PBEsol gives AuInSb (P4/nmm, #129) an elastic stiffness constant C44 of 9.21 GPa, a Poisson's ratio (Hill) of 0.430, a longitudinal acoustic velocity (polycrystalline average) of 3.110 km s⁻¹, a polycrystalline transverse sound velocity of 1.092 km s⁻¹ and a Debye temperature from elastic constants of 127.2 K.